At the DFT (PBE) level, SnGe2SeTe2(11-20) surface [P3m1] (4.2 Å thick) shows a surface formation energy of 0.2 J m-2. Experimentally, SiO2 (amorphous, fused silica) has a mean surface energy of 0.3 J/m² (approximate, solid-vapour). According to DFT (PBE), β-cristobalite SiO2(110) surface [I-42d] (5.3 Å thick) (remark: doubtful: it includes the strain energy of another functional's geometry) has a surface formation energy of 1.3 J m-2. According to DFT (PBE), the (10-10) surface of MoN [P63/mmc] (9.9 Å film) has a surface formation energy of 1.9 J m-2. According to PET-MAD-S 1.6 (machine-learned potential), ordered MgS0.5Te0.5(11-20) surface [P3m1] (6.4 Å thick) has a surface formation energy of 0.4 J m-2. At the DFT (LDA) level, the (11-20) surface of delafossite PdCoO2 [R-3m] (8.4 Å film) shows a surface formation energy of 2.1 J m-2. According to DFT (PBEsol), Te2GeO6(010) surface [P21/c] (13.7 Å thick) has a surface formation energy of 0.8 J m-2. At the EAM (force field) level, L10 NiCo(110) surface (5.1 Å thick) shows a surface formation energy of 2.8 J m-2. According to DFT (PBEsol), the (111) surface of L12 TiCo3 [Pm-3m] (8.2 Å film) has a surface formation energy of 2.6 J m-2. According to DFT (r2SCAN), the (110) surface of Zr2TiN3 [I4/mmm] (9.0 Å film) (remark: doubtful: it includes the strain energy of another functional's geometry) has a surface formation energy of 1.5 J m-2. According to MACE-MPA-0 (machine-learned potential), Pb5SSe2Te2(11-20) surface [R3m] (8.8 Å thick) has a surface formation energy of 0.2 J m-2. At the PBE+D3(BJ) level, zinc-blende AlP(110) surface (13.6 Å thick) (remark: doubtful: it includes the strain energy of another functional's geometry) shows a surface formation energy of 1.2 J m-2. At the DFT (PBE) level, K2NiF4-type RuBa2O4(001) surface (6.8 Å thick) shows a surface formation energy of 0.4 J m-2.